Computed values

- HfZrO4 (Pc), Sc on Hf's site next to a vacancy of O, polar orthorhombic phase, Hf and Zr in alternate (001) planes, charge -1, on the O site with 2 Hf at 2.13 to 2.25 Å and 2 Zr at 2.13 to 2.26 Å, atom: Sc with 6 O at 2.06 to 2.25 Å, part of the defect: HSE06 ΔSCF on r²SCAN geometries (remark: such values missed their lab check, which had only other elements) Sc 2p core-level binding energy shift relative to substitutional Sc on the Hf site in charge state -1 -1.11 eV